Calculated properties

When the reaction SnH4(g) + H* → SnH3* + H2(g) (exchange with a surface group; the molecule's Sn atom gives one of its own H atoms to the leaving group, and takes the surface's) at a surface Si atom on Si(111) with hydrogen termination (1.15 nm² cell) is calculated with HSE06-D3(BJ)//r2SCAN+rVV10 with a CCSD(T) cluster correction (remark: not checked against measurements), the energy barrier relative to the adsorbed reactants is 2.13 eV, the E(TS) − E(separated reactants) is 1.91 eV, the reverse activation barrier Ea,r with respect to the adsorbed products is 2.47 eV and the overall energy barrier including desorption (largest rise from any state to a subsequent one) is 2.13 eV.
When the etch step (*O)3Si(OH) + H2O(g) + H2O(g) → (*O)2Si(OH)2 + *OH + H2O(g) (H2O breaking the Si-O back bond, with a second H2O as the proton's relay) on a-SiO2 with a free-OH surface coverage of 1.4 groups/nm² (at the Si that starts bonded to O at 1.62, O at 1.64, O at 1.64 and O at 1.66 Å, whose 1.66 Å bond breaks, 1.45 nm² cell) is calculated with r2SCAN+rVV10 (remark: this method missed its lab check on barriers; a higher saddle may lie on the way; one patch of a glass that a learned potential made; one site of one small amorphous model; the barrier may be largely the molecule's release from another site; the surface is metastable, as it has a lower form), the activation barrier relative to the adsorbed reactants is 1.51 eV, the ΔE‡ measured from the separated reactants is -0.49 eV and the reverse activation barrier with respect to the adsorbed final state is 2.01 eV.
When the etch step (*Ge)2(*GeF)GeF + MeOH(g) → (*Ge)2(*GeF)Ge(OCH3) + HF(g) (MeOH replacing F) on dimerized Ge(100)-(2×1) with one terminal Ge-F bond per dimer atom (1.28 nm² cell) is calculated with HSE06-D3(BJ)//r2SCAN+rVV10 with a CCSD(T) cluster correction (remark: r2SCAN+rVV10 missed its lab check on barriers), the activation barrier relative to the adsorbed reactants is 0.54 eV, the ΔE‡ measured from the separated reactants is -0.12 eV, the reverse activation barrier with respect to the adsorbed final state is 0.50 eV and the overall energy barrier (largest increase from any state to a subsequent one, including desorption) is 0.56 eV.
When the etch step (*N)2(*NH)SiH + HCl(g) → (*N)2(*NH)SiCl + H2(g) (HCl replacing H) on (0001)-oriented β-Si3N4 covered by NH2 and NH species at respective areal densities of 6.0 and 6.0 per nm² (1.50 nm² cell) is calculated with HSE06-D3(BJ)//r2SCAN+rVV10 (remark: r2SCAN+rVV10 missed its lab check on barriers; a higher saddle may lie on the way; a proton is already shared or passed in the adsorbed state), the activation barrier relative to the adsorbed reactants is 2.01 eV.